{"compound": "SrZn₂F₆", "space_group": "C2/m, No. 12", "system": "(010) slab, 4.0 Å thick film", "method": "LDA", "surface energy [J/m²]": 0.65}
{"compound": "Hf3TiS4Se4", "space_group": "Pm", "system": "sheet, 2 layers", "method": "SevenNet-0+D3(BJ) (machine-learned potential)", "cleavage energy [J/m²]": 0.46}
{"compound": "Ti₂HfCN₂", "space_group": "P3̄m1, No. 164", "method": "WC", "density of states within about 0.4 eV of the Fermi level [states/eV per atom]": 0.340}
{"compound": "CuAl₃As₂Se₂", "space_group": "P4̄m2, No. 115", "system": "Ge replacing Al (next to 2 As and 2 Se), site fraction 1/12", "method": "HSE06", "theoretical widest gap near the Fermi level [eV]": 0.600, "theoretical gap between filled and empty levels [eV]": 0.000}
{"compound": "MgYSc₂Zn₄", "space_group": "R3̄m, No. 166", "system": "(101̄0) slab, 4.1 Å thick film", "method": "PBEsol", "surface energy [J/m²]": 1.36}
{"compound": "HgZnTe₂", "space_group": "C222, No. 21", "system": "neutral interstitial Te, 24-atom host supercell", "method": "r2SCAN", "remark": "doubtful: the cell may not be fully relaxed", "largest shift of a host atom [Å]": 1.940}
{"compound": "InGa₂Al₂B₃P₈", "space_group": "P2, No. 3", "method": "r2SCAN", "energy of formation [eV per atom]": -0.30}
{"compound": "Zr₂TiGa₂", "space_group": "P4/mbm, No. 127", "system": "(101) slab, 5.0 Å thick film", "method": "PBEsol", "mean distance to the nearest neighbour [Å]": 2.682, "distance between the film's outermost nuclei [Å]": 3.915, "shortest distance between two atoms [Å]": 2.598}
{"compound": "Sc₅CO₅", "space_group": "C2/m, No. 12", "system": "(100) slab, 9.4 Å thick film", "method": "r2SCAN", "density of states within about 0.2 eV of the Fermi level [states/eV per atom]": 0.436}
{"compound": "ZrAuIn", "space_group": "F4̄3m, No. 216", "method": "r2SCAN+SOC", "theoretical smallest direct gap [eV]": 0.719}
{"compound": "Rh₂Pt₄In₇Sn", "space_group": "Pm, No. 6", "method": "r2SCAN", "volume [Å³ per atom]": 20.8}
{"compound": "KTlCl2", "space_group": "R-3m", "system": "neutral Cl interstitial, 28-atom cell", "method": "r2SCAN", "largest shift of a host atom [Å]": 0.775}
{"compound": "Mg₂AgGeTe₄", "space_group": "I4̄2m, No. 121", "system": "Sb replacing Ge, site fraction 1/5", "method": "r2SCAN+SOC", "density of states within about 0.4 eV of the Fermi level [states/eV per atom]": 0.263}
{"compound": "LuCuPbSe₃", "space_group": "Cmcm, No. 63", "method": "PET-OMat-S (machine-learned potential)", "energy of formation [eV per atom]": -0.99}
{"compound": "Ni₆Ge₂Si", "space_group": "P6̄2m, No. 189", "method": "MACE-MPA-0 (machine-learned potential)", "elastic constant C44 [GPa]": 91.76, "Poisson's ratio (Hill average)": 0.340, "longitudinal speed of sound in a polycrystal [km/s]": 5.647, "transverse speed of sound in a polycrystal [km/s]": 2.778, "elastic Debye temperature [K]": 410.0}
{"compound": "GeSiC₂", "space_group": "Ama2, No. 40", "method": "r2SCAN+SOC", "density of states within about 0.2 eV of the Fermi level [states/eV per atom]": 0.258}
{"compound": "CaRh3O4", "space_group": "Pm-3n", "system": "F substituting for O, 1 in 16", "method": "r2SCAN", "substitution energy [eV]": -0.31}
{"compound": "Zr₂AuB₂", "space_group": "Cmmm, No. 65", "method": "PET-MAD-S 1.6 (machine-learned potential)", "bulk modulus [GPa]": 152}
{"compound": "Sc₄GeS₃", "space_group": "I4/mmm, No. 139", "method": "r2SCAN", "volume [Å³ per atom]": 18.5}
{"compound": "CaMg₄Au₂", "space_group": "P4₂/mnm, No. 136", "system": "(001) slab, 4.4 Å thick film", "method": "PBEsol", "density of states within about 0.2 eV of the Fermi level [states/eV per atom]": 0.480}
{"compound": "NiBiSe", "space_group": "P2₁3, No. 198", "method": "PBEsol+DMFT", "largest lasting moment of a d shell in the paramagnet [μB]": 0.129, "largest instantaneous moment of a d shell [μB]": 1.005}
{"compound": "Ta₄NbW", "space_group": "P4/mmm, No. 123", "method": "r2SCAN-L", "density of states within about 0.2 eV of the Fermi level [states/eV per atom]": 1.150}
{"compound": "BeCd₃S₄", "space_group": "P4̄3m, No. 215", "system": "Te replacing S, site fraction 1/16", "method": "r2SCAN", "lattice constant a [Å]": 5.659, "mean distance from the doped site to its nearest neighbour [Å]": 2.476, "change in volume per atom [%]": 2.357}
{"compound": "MgY3Pd2CuAl2", "space_group": "Amm2", "system": "(010) surface, 6.2 Å film", "method": "r2SCAN+rVV10", "surface energy [J/m²]": 1.64}